First-principles data

With PBEsol, we obtain for trigonal LuZrSbO6 (P312, trigonal) a density of 6.911 g cm⁻³, an average nearest-neighbor distance of 2.042 Å, a unit-cell parameter a of 5.337 Å, a length of lattice vector c of 4.714 Å and an average nearest-neighbor distance at the 6-coordinate Lu site of 2.258 Å.
Calculations on Rh2NiCu5 (C2/m) with PBEsol yield a density of 10.04 g cm⁻³, an average nearest-neighbor distance of 2.505 Å, a unit-cell parameter a of 5.297 Å, a lattice constant b of 8.539 Å, a length of lattice vector c of 5.011 Å and a lattice angle β of the conventional cell of 121.8 deg.
With PBEsol, we obtain for RhPt3 (Pmmn) a density of 19.38 g cm⁻³, an average nearest-neighbor distance of 2.708 Å, a unit-cell parameter a of 4.606 Å, a lattice constant b of 5.437 Å, a length of lattice vector c of 4.707 Å and an average nearest-neighbor distance at the 12-coordinate Pt site of 2.753 Å.
Calculations on AuAsSe (P21/m) with r²SCAN yield a density of 9.319 g cm⁻³, an average nearest-neighbor distance of 2.537 Å, a unit-cell parameter a of 4.018 Å, a lattice constant b of 3.744 Å, a length of lattice vector c of 8.332 Å and a lattice angle β of the conventional cell of 93.87 deg.
With rev-vdW-DF2, we obtain for trigonal VHfPtSe6 (P3m1, trigonal) a density of 7.480 g cm⁻³, an average nearest-neighbor distance of 2.573 Å, a unit-cell parameter a of 3.663 Å, a length of lattice vector c of 17.16 Å and an average nearest-neighbor distance at the 6-coordinate Hf site of 2.661 Å.
Calculations on orthorhombic TiSi2O6 (C222, orthorhombic) with r²SCAN yield a density of 2.364 g cm⁻³, an average nearest-neighbor distance of 1.636 Å, a unit-cell parameter a of 5.134 Å, a lattice constant b of 9.416 Å, a length of lattice vector c of 5.812 Å and an average nearest-neighbor distance at the 4-coordinate Ti site of 1.804 Å.
Calculations on cubic Ba2PbUO6 (Fm-3m, cubic) with HSE06 yield a density of 7.559 g cm⁻³, an average nearest-neighbor distance of 2.316 Å, a unit-cell parameter a of 8.950 Å and an average nearest-neighbor distance at the 6-coordinate Pb site of 2.417 Å.
Calculations on Sr2CoPO6 (Fm-3m) with PBEsol yield a density of 5.737 g cm⁻³, an average nearest-neighbor distance of 1.939 Å, a unit-cell parameter a of 7.478 Å and an average nearest-neighbor distance at the 6-coordinate P site of 1.725 Å.
Calculations on Ba2TiNbO6 (P4/mmm) with r²SCAN yield a density of 6.382 g cm⁻³, an average nearest-neighbor distance of 2.193 Å, a unit-cell parameter a of 5.726 Å, a length of lattice vector c of 4.058 Å and an average nearest-neighbor distance at the 6-coordinate Ti site of 2.027 Å.
With HSE06, we obtain for monoclinic MgHgSe2 (Pm, monoclinic) a density of 5.710 g cm⁻³ and an average nearest-neighbor distance of 2.602 Å.
With r²SCAN, we obtain for monoclinic MoPt2Se4STe (Cm, monoclinic) a density of 8.053 g cm⁻³, an average nearest-neighbor distance of 2.486 Å, a unit-cell parameter a of 13.30 Å, a lattice constant b of 3.587 Å, a length of lattice vector c of 8.597 Å and a lattice angle β of the conventional cell of 104.8 deg.
Calculations on Pd3P2O8 (P-1) with r²SCAN yield a density of 4.760 g cm⁻³, an average nearest-neighbor distance of 1.643 Å, a unit-cell parameter a of 5.118 Å, a lattice constant b of 6.184 Å, a length of lattice vector c of 6.222 Å and an average nearest-neighbor distance at the 4-coordinate Pd site of 2.018 Å.
Calculations on tetragonal Ba4Rh2AgAuN2 (P4/mmm, tetragonal) (P4/mmm site ordering, fraction of unlike pairs = 0%) with r²SCAN yield a density of 7.194 g cm⁻³ and an average nearest-neighbor distance of 2.599 Å.
Calculations on orthorhombic SrYF5 (Immm, orthorhombic) with HSE06 yield a density of 3.236 g cm⁻³, an average nearest-neighbor distance of 2.187 Å, a unit-cell parameter a of 4.295 Å, a lattice constant b of 7.220 Å, a length of lattice vector c of 8.985 Å and an average nearest-neighbor distance at the 6-coordinate Y site of 2.160 Å.
Calculations on tetragonal Sc3Pt2Ag (P4/mmm, tetragonal) with r²SCAN yield a density of 9.461 g cm⁻³, an average nearest-neighbor distance of 2.857 Å, a unit-cell parameter a of 3.324 Å, a length of lattice vector c of 10.05 Å and an average nearest-neighbor distance at the 8-coordinate Pt site of 2.843 Å.
Calculations on orthorhombic V2SiGe (Pmmm, orthorhombic) with r²SCAN yield a density of 6.246 g cm⁻³, an average nearest-neighbor distance of 2.497 Å, a unit-cell parameter a of 3.310 Å, a lattice constant b of 3.738 Å, a length of lattice vector c of 4.353 Å and an average nearest-neighbor distance at the 12-coordinate V site of 2.700 Å.